DFT results

compound	method	remark	thermochemical threshold energy at 0 K [eV]
gas-phase ion-pair formation e⁻ + GaBr3(PMe3) → GaBr2(PMe3)⁺ + Br⁻ + e⁻	r2SCAN-D4//ωB97X-D3(BJ)	not checked against measurements	6.47
gas-phase dissociative ionization e⁻ + GaMe3(C2H4) → GaMe3 + C2H4⁺ + 2 e⁻	PBE0-D3(BJ)//ωB97X-D3(BJ)	not checked against measurements	10.43
gas-phase ion-pair formation e⁻ + RuMeCl3 → RuCl3⁻ + CH3⁺ + e⁻	B2GP-PLYP-D3(BJ)//ωB97X-D3(BJ)	not checked against measurements; a ground state's spin is unsure	8.30
the gas-phase dissociative ionization e⁻ + SiH2(NSi2H6) → SiH(NSi2H6) + H⁺ + 2 e⁻	ωB97M-V//ωB97X-D3(BJ)	not checked against measurements	15.65